## calcium diazenide in I4/mmm, No. 139, (100)-oriented surface, 3.5 Å thick film
PET-OMat-S (machine-learned potential) results
E_surf: 0.56 J/m2

## PbSiGe2 in P3m1, (11-20) surface, 4.1 Å film
DFT (PBEsol) results
E_surf: 0.63 J/m2

## marcasite-type FeP2 in Pnnm, (010) surface, 16.8 Å film
DFT-LDA results
remark: doubtful: it includes the strain energy of another functional's geometry
E_surf: 2.25 J/m2

## cubic BAs in F-43m, (110) surface, 11.8 Å film
DFT (PBEsol) results
E_surf: 1.70 J/m2

## Fe2CoNi in P4/mmm, No. 123, (110)-oriented surface, 5.1 Å thick film
DFT-LDA results
E_surf: 3.16 J/m2

## MoNiSi in F-43m, No. 216, (110)-oriented surface, 7.9 Å thick film
DFT (PBE) results
E_surf: 1.70 J/m2

## B33 ZrNi in Cmcm, No. 63, (001)-oriented surface, 6.1 Å thick film
SCAN results
remark: doubtful: it includes the strain energy of another functional's geometry
E_surf: 2.14 J/m2

## IrMoO5 in Amm2, No. 38, (010)-oriented surface, 3.9 Å thick film
PET-MAD-S 1.6 (machine-learned potential) results
E_surf: 0.65 J/m2

## AgCuIn4 in Cmme, No. 67, (110)-oriented surface, 4.7 Å thick film
DFT (PBEsol) results
E_surf: 0.73 J/m2

## α-cesium chloride, (110)-oriented surface, 11.5 Å thick film
WC results
remark: doubtful: it includes the strain energy of another functional's geometry
E_surf: 0.16 J/m2

## YNi2Ge2 in I4/mmm, No. 139, (100)-oriented surface, 4.1 Å thick film
MACE-MPA-0 (machine-learned potential) results
E_surf: 1.33 J/m2

## R-niobium pentoxide in C2/m, No. 12, (100)-oriented surface, 19.3 Å thick film
MACE-MPA-0 (machine-learned potential) results
E_surf: 0.71 J/m2

## CaCuP in P6_3/mmc, No. 194, (11-20)-oriented surface, 6.1 Å thick film
rev-vdW-DF2 results
remark: doubtful: it includes the strain energy of another functional's geometry
E_surf: 1.31 J/m2

## TiSi in Cmmm, (010) surface, 8.4 Å film
MACE-MPA-0 (machine-learned potential) results
E_surf: 1.23 J/m2

## YAlO3 in Pnma, (100) surface, 10.7 Å film
DFT-LDA results
remark: doubtful: it includes the strain energy of another functional's geometry
E_surf: 1.96 J/m2

## hexagonal tungsten disilicide, (0001)-oriented surface, 4.4 Å thick film
DFT (PBEsol) results
E_surf: 2.35 J/m2

## ordered AlP0.2As0.8 in R3m, No. 160, (11-20)-oriented surface, 8.0 Å thick film
PBE+D3 results
remark: doubtful: it includes the strain energy of another functional's geometry
E_surf: 0.94 J/m2

## ordered SnS0.2Se0.8 in R-3m, No. 166, (11-20)-oriented surface, 8.4 Å thick film
DFT (PBEsol) results
E_surf: 0.31 J/m2

## yttrium platinum antimonide in F-43m, No. 216, (110)-oriented surface, 13.9 Å thick film
PET-OMAD-S (machine-learned potential) results
E_surf: 1.28 J/m2

## In3PAsSb in P3m1, (11-20) surface, 4.4 Å film
DFT (PBE) results
remark: doubtful: it includes the strain energy of another functional's geometry
E_surf: 0.31 J/m2

## ordered Mo0.75W0.25Si2 in Immm, No. 71, (010)-oriented surface, 7.8 Å thick film
r2SCAN+rVV10 results
remark: doubtful: it includes the strain energy of another functional's geometry
E_surf: 2.76 J/m2

## Fe2Ni in P-3m1, No. 164, (0001)-oriented surface, 7.4 Å thick film
MACE-MPA-0 (machine-learned potential) results
E_surf: 2.54 J/m2

## Si2CGe in Pmn2_1, No. 31, (100)-oriented surface, 12.4 Å thick film
DFT (PBE) results
E_surf: 1.24 J/m2

## NaAlGe in P4/nmm, (100) surface, 8.3 Å film
SevenNet-l3i5 (machine-learned potential) results
E_surf: 0.45 J/m2

## NiCu in Pm-3m, No. 221, (110)-oriented surface, 8.0 Å thick film
MACE-MPA-0 (machine-learned potential) results
E_surf: 1.54 J/m2

## WMo2 in P-3m1, No. 164, (10-10)-oriented surface, 15.4 Å thick film
r2SCAN meta-GGA results
remark: doubtful: it includes the strain energy of another functional's geometry
E_surf: 3.25 J/m2

## SiWN2 in P3m1, (11-20) surface, 4.3 Å film
DFT (PBE) results
E_surf: 2.08 J/m2

## Rb5Sr2Bi3 in I4/mmm, No. 139, (100)-oriented surface, 8.8 Å thick film
MS2 results
remark: doubtful: it includes the strain energy of another functional's geometry
E_surf: 0.32 J/m2

## NbMoN2 in P-6m2, (11-20) surface, 5.9 Å film
SevenNet-l3i5 (machine-learned potential) results
E_surf: 1.51 J/m2

## chalcopyrite copper aluminum diselenide, (110)-oriented surface, 7.9 Å thick film
DFT (PBE) results
remark: doubtful: it includes the strain energy of another functional's geometry
E_surf: 0.41 J/m2

## Pb3S2Se in I4/mmm, No. 139, (110)-oriented surface, 6.1 Å thick film
DFT (PBE) results
remark: doubtful
E_surf: 0.09 J/m2

## Ga2AlNAs2 in I-4m2, No. 119, (100)-oriented surface, 7.5 Å thick film
DFT (PBEsol) results
E_surf: 0.62 J/m2